At the DFT-PBEsol level, a (100) film of Zr2ZnAl (about 11 Å thick ({110} on the underlying tetragonal axes), with Tl for the outermost Al) shows an average DOS within approximately ±0.2 eV of the Fermi level of 0.928 states/eV per atom.
At the rev-vdW-DF2 level, a (11-20)-oriented surface of BaSbAs [P3m1] (9.6 Å slab) shows an average DOS within approximately ±0.2 eV of the Fermi level of 0.532 states/eV per atom.
According to DFT (r2SCAN), a (101)-oriented surface of ordered Ba2As0.5P0.5 [P4/mmm] (4.4 Å slab) has an average DOS within approximately ±0.2 eV of the Fermi level of 1.823 states/eV per atom.
According to HISS, a (101)-oriented surface of Sc3Ru2Al [P4/mmm] (12.3 Å slab) has an average DOS within approximately ±0.2 eV of the Fermi level of 0.459 states/eV per atom.
According to hybrid DFT (HSE06), a (11-20)-oriented surface of MoNiCu [P-6m2] (6.1 Å slab) has an average DOS within approximately ±0.2 eV of the Fermi level of 0.753 states/eV per atom.
According to DFT (r2SCAN), the (010) surface of Ca3Mg2In3 [Immm] (12.3 Å film) has an average DOS within approximately ±0.2 eV of the Fermi level of 0.577 states/eV per atom.
At the hybrid DFT (HSE06) level, a (101)-oriented surface of BaCo2N2 [I4/mcm] (5.0 Å slab) (remark: doubtful) shows an average DOS within approximately ±0.2 eV of the Fermi level of 0.352 states/eV per atom.
At the hybrid DFT (HSE06) level, LiSnS2 [R-3m] shows an average DOS within approximately ±0.2 eV of the Fermi level of 0.312 states/eV per atom and an average Fermi velocity of 5.498 10⁵ m/s.
At the DFT (LDA) level, V4GaGeC2 [P-6m2] shows an average DOS within approximately ±0.2 eV of the Fermi level of 0.562 states/eV per atom.
At the PBEsol+SOC level, a (110)-oriented surface of Fe2PtAu [P4/mmm] (3.8 Å slab) shows an average DOS within approximately ±0.2 eV of the Fermi level of 0.937 states/eV per atom, a largest atomic spin magnetic moment of 2.974 μB and a maximum magnitude of the site-projected orbital moment of 0.112 μB.
At the DFT (r2SCAN) level, a (100) film of Sr2ZnPAs (about 14 Å thick (on the ordered crystal's own axes), with Bi for the outermost P) shows an average DOS within approximately ±0.2 eV of the Fermi level of 0.306 states/eV per atom.
According to DFT-PBEsol, a (100)-oriented surface of Ni5Ge [Cmmm] (7.1 Å slab) has an average DOS within approximately ±0.2 eV of the Fermi level of 1.279 states/eV per atom, an electron spin polarization in an energy window around EF of -35.05 % and a largest atomic spin magnetic moment of 0.298 μB.